Within DFT (LDA), MgAg5Zn [P4/mmm] is found to have a density of states within about 0.4 eV of the Fermi level of 0.312 states/eV per atom. Within DFT (LDA), O4PbSr3 [#221] is found to have a hole mass (harmonic mean over directions) of 0.173 m_e. Within MS0, a neutral vacant O site (site 1 of 4) in CdGe2O7Sn [#74] (44-atom supercell, elemental reference states) (remark: doubtful: it includes the strain energy of another functional's geometry) is found to have a formation energy of 3.56 eV. Within optB86b-vdW, beta1-Ni3Si is found to have a density of states within about 0.4 eV of the Fermi level of 0.657 states/eV per atom. Within r2SCAN+SOC, CaGaZn3 [#107] is found to have a density of states within about 0.4 eV of the Fermi level of 0.377 states/eV per atom. Ag substituting for Cu in L12 AuCu3 [Pm-3m] (1 in 24) was studied in DFT-r2SCAN, where its density of states within about 0.4 eV of the Fermi level equals 0.283 states/eV per atom. Ge2InPd7 [#139] was studied in PET-OMAD-S (machine-learned potential), where its formation energy equals -0.52 eV/atom. Within DFT-r2SCAN, the (010) surface of α-RuP4 [P21/c] (7.0 Å film) is found to have a surface energy of 1.92 J/m2. Within DFT-PBEsol, a Li substitutional on Au in Au2Nb [#191] (1 in every 18 substituted) is found to have a density of states within about 0.4 eV of the Fermi level of 0.364 states/eV per atom. Within PBEsol+D3, Ga4In4Se7Te [#1] is found to have a calculated widest gap near the Fermi level of 0.345 eV and a calculated gap between filled and empty levels of 0.345 eV. Within PET-OMAD-S (machine-learned potential), Rh8W [#139] (remark: without LO-TO splitting) is found to have a highest zone-center phonon frequency of 244 cm-1. Within DFT-r2SCAN, CoIrLaO6 [#149] (remark: doubtful: the average over energy may be far from the value at the Fermi level itself, and can even change the other way) is found to have a density of states within about 0.4 eV of the Fermi level of 0.350 states/eV per atom. HgMgSe2 [#122] was studied in DFT-PBEsol, where its volume equals 27.5 Å³/atom. Within rVV10, a neutral Sn vacancy in PdSnSe3 [C2/m] (30-atom cell) (remark: doubtful: the moment doesn't fit the electron count, so bands are partly filled on this k-mesh) is found to have a net spin moment of the cell of 0.753 μB and a largest spin moment on one atom of 0.241 μB. Within PBEsol+DMFT, CaNi3Sb2 [#12] is found to have a largest lasting moment of a d shell in the paramagnet of 0.108 μB, a largest instantaneous moment of a d shell of 0.966 μB and a mass enhancement of the quasiparticles of 1.406. A neutral Pd interstitial in As2CaLaPd5 [#123] (36-site supercell) was studied in rev-vdW-DF2, where its density of states within about 0.4 eV of the Fermi level equals 0.383 states/eV per atom. Within DFT (LDA), BiO4Se2Y3 [#38] is found to have a hole mass (harmonic mean over directions) of 0.638 m_e. Ag3Al4InLa2 [#115] was studied in HISS, where its density of states within about 0.4 eV of the Fermi level equals 0.362 states/eV per atom. GeO6PbTe [#149] was studied in DFT-PBEsol, where its elastic constant C13 equals 62.17 GPa, its elastic constant C33 equals 122.6 GPa, its elastic constant C44 equals 42.50 GPa, its Poisson's ratio (Hill average) equals 0.301, its longitudinal speed of sound in a polycrystal equals 5.125 km/s and its transverse speed of sound in a polycrystal equals 2.733 km/s. Within DFT-PBEsol, Cl7Mo2O2Tl [#2] is found to have a lattice constant a of 6.956 Å, a lattice constant b of 9.228 Å and a lattice constant c of 9.952 Å. A (010) slab of SSb2W [#12] (d_slab = 7.9 Å) was studied in DFT (LDA) (remark: doubtful: it includes the strain energy of another functional's geometry), where its surface energy equals 1.15 J/m2. N5Zr4 [#12] was studied in rMS-RPBEl, where its calculated band gap equals 0.00 eV. A (10-11) slab of CoPt4 [#166] (d_slab = 7.1 Å) was studied in DFT-r2SCAN, where its net magnetic moment equals 0.66 μB/atom. A (001) slab of AgInSr3 [#63] (d_slab = 11.3 Å) was studied in DFT-PBEsol (remark: doubtful), where its density of states within about 0.2 eV of the Fermi level equals 0.992 states/eV per atom.